- YZnSb [P63/mmc]: PET-OMAD-S (machine-learned potential) shear modulus (VRH average) 14.05 GPa, Young's modulus (Voigt–Reuss–Hill average) 39.28 GPa, C11 86.94 GPa, C12 79.92 GPa, C13 44.14 GPa, C33 78.55 GPa
- NaCuCoTeSe [P3m1]: PET-OMat-S (machine-learned potential) shear modulus (VRH average) 13.99 GPa, Young's modulus (Voigt–Reuss–Hill average) 37.11 GPa, C11 58.36 GPa, C12 26.21 GPa, C13 24.72 GPa, C33 52.44 GPa
- InGa3As3Sb [P3m1]: PET-OMAD-S (machine-learned potential) shear modulus (VRH average) 29.46 GPa, Young's modulus (Voigt–Reuss–Hill average) 75.09 GPa, C11 95.69 GPa, C12 39.94 GPa, C13 27.19 GPa, C33 120.3 GPa
- Ag2CdGeS2Se2 [Fmm2]: MACE-MPA-0+D3(BJ) (machine-learned potential) shear modulus (VRH average) 9.99 GPa, Young's modulus (Voigt–Reuss–Hill average) 28.25 GPa, ν (Hill average) 0.414, longitudinal sound velocity v_l (polycrystalline) 3.586 km s⁻¹, aggregate shear-wave velocity V_S 1.375 km s⁻¹, Θ_D (elastic) 159.9 K
- TaAg5Zn4 [P4/mmm]: MACE-MPA-0 (machine-learned potential) shear modulus (VRH average) 27.81 GPa, Young's modulus (Voigt–Reuss–Hill average) 75.57 GPa, C11 144.1 GPa, C12 55.35 GPa, C13 79.34 GPa, C33 95.12 GPa
- MgCr5Te8 [F-43m]: MACE-MPA-0 (machine-learned potential) shear modulus (VRH average) 18.19 GPa, Young's modulus (Voigt–Reuss–Hill average) 48.78 GPa, C11 69.50 GPa, C12 41.92 GPa, C44 21.89 GPa, ν (Hill average) 0.341
- InGa3B3As7 [R3m]: PET-MAD-S 1.6 (machine-learned potential) shear modulus (VRH average) 52.23 GPa, Young's modulus (Voigt–Reuss–Hill average) 129.1 GPa, C11 145.7 GPa, C12 40.69 GPa, C13 41.55 GPa, C33 201.9 GPa
- Co6CuNi5 [Immm]: MACE-MPA-0 (machine-learned potential) shear modulus (VRH average) 105.1 GPa, Young's modulus (Voigt–Reuss–Hill average) 270.5 GPa, ν (Hill average) 0.287, longitudinal sound velocity v_l (polycrystalline) 6.286 km s⁻¹, aggregate shear-wave velocity V_S 3.436 km s⁻¹, Θ_D (elastic) 512.2 K